| formula | space group | method | mean atomic volume [Å³ per atom] |
|---|---|---|---|
| Sr3Pd3Zn2 | Cmcm | r2SCAN | 23.7 |